Calculated properties

Mn + Bi system (two neutral atoms in free space), lowest electronic state found, relative to the separate atoms by scalar-relativistic ωB97M-V (remark: not checked against measurements) => interaction potential at an internuclear distance of 0.8 Å 486.5 eV, interaction potential at an internuclear distance of 0.9 Å 306.5 eV
an isolated pair of neutral Na and Zn atoms, lowest electronic state found, relative to the separate atoms by scalar-relativistic CCSD(T) (remark: not checked against measurements) => interaction potential at an internuclear distance of 1 Å 54.10 eV, interaction potential at an internuclear distance of 1.1 Å 34.38 eV, interaction potential at an internuclear distance of 1.2 Å 22.66 eV, interaction potential at an internuclear distance of 1.3 Å 15.53 eV, interaction potential at an internuclear distance of 1.4 Å 11.04 eV, interaction potential at an internuclear distance of 1.5 Å 8.035 eV
Si + Ta system (two neutral atoms in free space), lowest electronic state found, relative to the separate atoms by scalar-relativistic Hartree-Fock (remark: not checked against measurements) => interaction potential at an internuclear distance of 0.25 Å 9583.3 eV, interaction potential at an internuclear distance of 0.3 Å 6080.1 eV, interaction potential at an internuclear distance of 0.35 Å 4063.4 eV, interaction potential at an internuclear distance of 0.4 Å 2827.2 eV, interaction potential at an internuclear distance of 0.45 Å 2016.0 eV, interaction potential at an internuclear distance of 0.5 Å 1457.4 eV
Pd + Cd system (two neutral atoms in free space), lowest electronic state found, relative to the separate atoms by scalar-relativistic ωB97M-V (remark: not checked against measurements) => interaction potential at an internuclear distance of 1.4 Å 45.11 eV, interaction potential at an internuclear distance of 1.5 Å 29.10 eV, interaction potential at an internuclear distance of 1.6 Å 18.42 eV, interaction potential at an internuclear distance of 1.8 Å 6.799 eV, interaction potential at an internuclear distance of 2 Å 1.909 eV, interaction potential at an internuclear distance of 2.2 Å -0.021 eV
Ca + Cr system (two neutral atoms in free space), lowest electronic state found, relative to the separate atoms by scalar-relativistic MP2 (remark: not checked against measurements) => interaction potential at an internuclear distance of 2.6 Å 0.116 eV
an isolated pair of neutral F and Xe atoms, lowest electronic state found, relative to the separate atoms by scalar-relativistic Hartree-Fock (remark: not checked against measurements) => interaction potential at an internuclear distance of 0.2 Å 8781.8 eV, interaction potential at an internuclear distance of 0.25 Å 5413.3 eV, interaction potential at an internuclear distance of 0.3 Å 3586.1 eV, interaction potential at an internuclear distance of 0.35 Å 2506.0 eV, interaction potential at an internuclear distance of 0.4 Å 1793.9 eV, interaction potential at an internuclear distance of 0.45 Å 1299.5 eV
Cd + Xe system (two neutral atoms in free space), lowest electronic state found, relative to the separate atoms by scalar-relativistic ωB97M-V (remark: not checked against measurements) => interaction potential at an internuclear distance of 1.4 Å 58.07 eV, interaction potential at an internuclear distance of 1.5 Å 40.32 eV, interaction potential at an internuclear distance of 1.6 Å 28.36 eV, interaction potential at an internuclear distance of 1.8 Å 14.47 eV, interaction potential at an internuclear distance of 2 Å 7.653 eV, interaction potential at an internuclear distance of 2.2 Å 4.192 eV
Na + In system (two neutral atoms in free space), lowest electronic state found, relative to the separate atoms by scalar-relativistic MP2 (remark: not checked against measurements) => interaction potential at an internuclear distance of 1.1 Å 61.74 eV, interaction potential at an internuclear distance of 1.2 Å 39.89 eV, interaction potential at an internuclear distance of 1.3 Å 26.34 eV, interaction potential at an internuclear distance of 1.4 Å 17.82 eV, interaction potential at an internuclear distance of 1.5 Å 12.33 eV, interaction potential at an internuclear distance of 1.6 Å 8.695 eV
an isolated pair of neutral As and Pd atoms, lowest electronic state found, relative to the separate atoms by scalar-relativistic MP2 (remark: not checked against measurements) => interaction potential at an internuclear distance of 1 Å 169.1 eV, interaction potential at an internuclear distance of 1.1 Å 103.3 eV, interaction potential at an internuclear distance of 1.2 Å 62.94 eV, interaction potential at an internuclear distance of 1.3 Å 38.14 eV, interaction potential at an internuclear distance of 1.4 Å 22.65 eV, interaction potential at an internuclear distance of 1.5 Å 12.81 eV
an isolated pair of neutral N and Ba atoms, lowest electronic state found, relative to the separate atoms by scalar-relativistic MP2 (remark: not checked against measurements) => interaction potential at an internuclear distance of 0.2 Å 7174.1 eV, interaction potential at an internuclear distance of 0.25 Å 4421.0 eV, interaction potential at an internuclear distance of 0.35 Å 2034.4 eV, interaction potential at an internuclear distance of 0.4 Å 1462.9 eV, interaction potential at an internuclear distance of 0.45 Å 1066.2 eV, interaction potential at an internuclear distance of 0.5 Å 786.6 eV
an isolated pair of neutral Br and Ta atoms, lowest electronic state found, relative to the separate atoms by scalar-relativistic r2SCAN (remark: not checked against measurements) => interaction potential at an internuclear distance of 0.35 Å 8737.5 eV, interaction potential at an internuclear distance of 0.4 Å 5954.2 eV, interaction potential at an internuclear distance of 0.45 Å 4195.1 eV, interaction potential at an internuclear distance of 0.5 Å 3014.3 eV, interaction potential at an internuclear distance of 0.6 Å 1577.9 eV, interaction potential at an internuclear distance of 0.7 Å 876.6 eV
W + Hg system (two neutral atoms in free space), lowest electronic state found, relative to the separate atoms by scalar-relativistic CCSD(T) (remark: not checked against measurements; lacks spin-orbit coupling, which matters here; less sure, as one determinant describes the pair poorly) => interaction potential at an internuclear distance of 1.8 Å 11.74 eV
In + W system (two neutral atoms in free space), lowest electronic state found, relative to the separate atoms by scalar-relativistic MP2 (remark: not checked against measurements) => interaction potential at an internuclear distance of 0.45 Å 5555.2 eV, interaction potential at an internuclear distance of 0.9 Å 433.7 eV, interaction potential at an internuclear distance of 1 Å 271.4 eV
Ta + Pt system (two neutral atoms in free space), lowest electronic state found, relative to the separate atoms by scalar-relativistic ωB97M-V (remark: not checked against measurements; lacks spin-orbit coupling, which matters here) => interaction potential at an internuclear distance of 1.1 Å 175.9 eV, interaction potential at an internuclear distance of 1.2 Å 107.3 eV, interaction potential at an internuclear distance of 1.3 Å 65.02 eV, interaction potential at an internuclear distance of 1.4 Å 38.64 eV, interaction potential at an internuclear distance of 1.5 Å 21.95 eV, interaction potential at an internuclear distance of 1.6 Å 11.49 eV
an isolated pair of neutral H and V atoms, lowest electronic state found, relative to the separate atoms by scalar-relativistic MP2 (remark: not checked against measurements) => interaction potential at an internuclear distance of 0.05 Å 4680.4 eV, interaction potential at an internuclear distance of 0.07 Å 2980.5 eV, interaction potential at an internuclear distance of 0.1 Å 1775.1 eV, interaction potential at an internuclear distance of 0.125 Å 1257.6 eV, interaction potential at an internuclear distance of 0.15 Å 939.2 eV, interaction potential at an internuclear distance of 0.2 Å 577.7 eV
K + Rh system (two neutral atoms in free space), lowest electronic state found, relative to the separate atoms by scalar-relativistic MP2 (remark: not checked against measurements; less sure, as one determinant describes the pair poorly) => interaction potential at an internuclear distance of 0.3 Å 6006.6 eV, interaction potential at an internuclear distance of 2.2 Å -0.492 eV
an isolated pair of neutral Se and Au atoms, lowest electronic state found, relative to the separate atoms by scalar-relativistic LDA (remark: not checked against measurements) => interaction potential at an internuclear distance of 1.4 Å 29.84 eV, interaction potential at an internuclear distance of 1.5 Å 17.08 eV, interaction potential at an internuclear distance of 1.6 Å 8.917 eV, interaction potential at an internuclear distance of 1.8 Å 0.464 eV, interaction potential at an internuclear distance of 2 Å -2.648 eV, interaction potential at an internuclear distance of 2.2 Å -3.471 eV
Sc + Ba system (two neutral atoms in free space), lowest electronic state found, relative to the separate atoms by scalar-relativistic PBE0 (remark: not checked against measurements) => interaction potential at an internuclear distance of 2 Å 3.995 eV, interaction potential at an internuclear distance of 2.2 Å 1.644 eV, interaction potential at an internuclear distance of 2.4 Å 0.496 eV, interaction potential at an internuclear distance of 2.6 Å -0.041 eV
P + Tc system (two neutral atoms in free space), lowest electronic state found, relative to the separate atoms by scalar-relativistic CCSD(T) (remark: not checked against measurements) => interaction potential at an internuclear distance of 1.1 Å 64.35 eV, interaction potential at an internuclear distance of 1.2 Å 39.78 eV, interaction potential at an internuclear distance of 1.3 Å 24.47 eV, interaction potential at an internuclear distance of 1.4 Å 14.05 eV, interaction potential at an internuclear distance of 1.5 Å 7.295 eV, interaction potential at an internuclear distance of 1.6 Å 2.937 eV
S + Lu system (two neutral atoms in free space), lowest electronic state found, relative to the separate atoms by scalar-relativistic MP2 (remark: not checked against measurements; less sure, as one determinant describes the pair poorly) => interaction potential at an internuclear distance of 1.1 Å 75.43 eV, interaction potential at an internuclear distance of 1.2 Å 48.47 eV
Ne + S system (two neutral atoms in free space), lowest electronic state found, relative to the separate atoms by scalar-relativistic ωB97M-V (remark: not checked against measurements) => interaction potential at an internuclear distance of 0.1 Å 11833.6 eV, interaction potential at an internuclear distance of 0.125 Å 8309.7 eV, interaction potential at an internuclear distance of 0.15 Å 6135.3 eV, interaction potential at an internuclear distance of 0.2 Å 3633.1 eV, interaction potential at an internuclear distance of 0.25 Å 2290.2 eV, interaction potential at an internuclear distance of 0.3 Å 1518.4 eV
Ti + Tc system (two neutral atoms in free space), lowest electronic state found, relative to the separate atoms by scalar-relativistic MP2 (remark: not checked against measurements) => interaction potential at an internuclear distance of 0.9 Å 166.7 eV, interaction potential at an internuclear distance of 1 Å 95.32 eV, interaction potential at an internuclear distance of 1.1 Å 53.32 eV
K + Zr system (two neutral atoms in free space), lowest electronic state found, relative to the separate atoms by scalar-relativistic PBE0 (remark: not checked against measurements) => interaction potential at an internuclear distance of 0.6 Å 802.1 eV, interaction potential at an internuclear distance of 0.7 Å 499.1 eV, interaction potential at an internuclear distance of 0.8 Å 318.3 eV, interaction potential at an internuclear distance of 0.9 Å 203.8 eV, interaction potential at an internuclear distance of 1 Å 133.3 eV, interaction potential at an internuclear distance of 1.1 Å 89.48 eV
N + Pd system (two neutral atoms in free space), lowest electronic state found, relative to the separate atoms by scalar-relativistic r2SCAN (remark: not checked against measurements) => interaction potential at an internuclear distance of 1.6 Å -2.125 eV